Computed values

ScIr2Ga4(0001) surface in #166 (t_film = 13.8 Å) was studied in r²SCAN, where its electronic density of states near the Fermi level (within about 0.2 eV) equals 0.500 states/eV per atom.
The (11-20) surface of CuTiGe in P63mc (8.1 Å film) was studied in r²SCAN, where its electron work function equals 4.5 eV.
Cu4CdSn3Bi4 in #215 was studied in MACE-MPA-0 (machine-learned potential), where its volume per atom equals 25 Å³/atom.
MnIrCoSi in #44 was studied in HSE12s, where its calculated band gap equals 0.0 eV.
CrIr(100) surface in #65 (t_film = 8.6 Å) was studied in SevenNet-l3i5 (machine-learned potential), where its surface formation energy equals 3.1 J/m².
The (010) surface of Ca2CoTeO6 in P21/c (11.2 Å film) was studied in rMS-RPBEl, where its conduction band minimum below the vacuum level equals 4.4 eV.
The neutral V(Ta) defect in Ba2Ta2O7 in #12 (supercell size: 33 atoms) was studied in GGA-PBEsol, where its net spin magnetic moment per cell equals 1 μB and its largest atomic spin magnetic moment equals 0.320 μB.
Within HSE, the neutral V(In) defect (next to 1 In, 2 S and 1 Se) in a sheet of In2SeS (supercell size: 32 atoms) is found to have a calculated widest band gap in the vicinity of the Fermi level of 2.079 eV, a calculated energy gap between occupied and unoccupied states of 0.035 eV, a net spin magnetic moment per cell of 1 μB and a largest atomic spin magnetic moment of 0.133 μB.
In5Se(010) surface in #8 (t_film = 7.7 Å) was studied in r²SCAN (remark: doubtful: the cells may differ in a second way, such as a distortion that only some of them made, so their differences needn't come from the stated change), where its electron work function equals 4.1 eV.
Within r²SCAN, MgZrPtPd(110) surface in #216 (t_film = 9.2 Å) is found to have a mean distance to the closest neighbouring atom of 2.722 Å, an extent of the slab's atomic coordinates along the surface normal of 7.139 Å and a minimum distance between any two atoms of 2.650 Å.
Within DFT-LDA, CdHg2STe2(010) surface in #36 (t_film = 7.7 Å) is found to have a calculated lowest direct bandgap of 0.955 eV.
The (001) surface of CsTlF2 in C2/m (16.2 Å film) was studied in r²SCAN, where its calculated band gap equals 4.2 eV.
The P(S) defect in BaIn2S2Se2 in #66 (1-in-8 replacement) was studied in GGA-PBEsol, where its substitution energy E_sub equals 2.5 eV.
Within PET-OMAD-S (machine-learned potential), Mg2PtAl in #194 is found to have a G_H of 47.27 GPa, an isotropic Young's modulus in the Voigt–Reuss–Hill (VRH) scheme of 120.9 GPa, an elastic tensor component C11 of 172.6 GPa, an elastic tensor component C12 of 84.43 GPa, an elastic tensor component C13 of 44.30 GPa and an elastic tensor component C33 of 141.3 GPa.
Within r²SCAN, V substituting for Nb in TaNb2C2 in R-3m (1 in 14) is found to have an electronic density of states near the Fermi level (within about 0.4 eV) of 0.392 states/eV per atom.
Within HSE, SnGe4SSe4(11-20) surface in #160 (t_film = 7.9 Å) is found to have a conduction band minimum below the vacuum level of 3.8 eV.
The W(Hf) defect in tetragonal perovskite strontium hafnate (1-in-6 replacement) was studied in r²SCAN, where its cell length a equals 5.717 Å, its unit cell dimension c equals 8.277 Å, its ⟨d⟩ from the doped site to its 6 NNs equals 2.024 Å and its atomic volume change ΔΩ/Ω_0 equals -1.115 %.
Within r²SCAN, RbIrTe2(11-20) surface in #166 (t_film = 6.2 Å) is found to have a mean distance to the closest neighbouring atom of 2.878 Å, an extent of the slab's atomic coordinates along the surface normal of 5.465 Å and a minimum distance between any two atoms of 2.573 Å.
Within r²SCAN, the neutral V(Si) defect (site 2 of 2) in MgBeSi2As4 in #82 (supercell size: 64 atoms) is found to have a mean outward NN displacement Δr around the defect of 0.004 Å and a max. displacement of host atoms of 0.091 Å.
Within GGA-PBEsol, La2Si2O7 in P43212 is found to have a heat of formation of -3.2 eV/atom.
The Ge(Si) defect in SrSi2-type barium disilicide (1-in-32 replacement) was studied in mBEEF (remark: doubtful: it includes the strain energy of another functional's geometry), where its substitution energy E_sub equals -0.2 eV.
Within DD-r2SCANH, the neutral V(P) defect (site 6 of 6) in Ga3Al5P8 in #38 (supercell size: 32 atoms) is found to have a calculated energy gap between occupied and unoccupied states of 0.000 eV and a largest atomic spin magnetic moment of 0.063 μB.
Within rVV10, a nanosheet of TaMoS2Se2 in #26 (2L) is found to have a calculated band gap of 0.0 eV.
Within r²SCAN, the (100) surface of Ga3Al2N2P3 in I-4m2 (5.4 Å film) is found to have a valence band maximum below the vacuum level of 4.8 eV.
BaAgSF(100) surface in #129 (t_film = 16.8 Å) was studied in GGA-PBEsol, where its conduction band minimum below the vacuum level equals 2.6 eV.
Within SOGGA, Ni5CuAl4 in #123 (remark: doubtful) is found to have an electronic density of states near the Fermi level (within about 0.2 eV) of 0.492 states/eV per atom.
Within SCAN+rVV10, CaRhBi2 in P4/nmm (remark: doubtful: it includes the strain energy of another functional's geometry) is found to have a heat of formation of -0.5 eV/atom.
Hf2Pt9In in #123 was studied in GGA-PBEsol, where its calculated band gap equals 0.0 eV.
Ta5NbMo6(001) surface in #71 (t_film = 20.3 Å) was studied in r2SCAN+SOC (remark: doubtful: it includes the strain energy of another functional's geometry), where its surface formation energy equals 2.9 J/m².
Within r2SCAN+D3(BJ)-ATM, YWC2 in Pnma is found to have an electronic density of states near the Fermi level (within about 0.4 eV) of 0.305 states/eV per atom.
Within optB86b-vdW, the neutral V(Pt) defect (next to 2 Ag and 10 Pt) in Pt7Ag in #225 (supercell size: 32 atoms) is found to have an electronic density of states near the Fermi level (within about 0.4 eV) of 1.222 states/eV per atom.
The (010) surface of NiCu4Al2 in Cm (8.9 Å film) was studied in r²SCAN, where its electron work function equals 4.6 eV.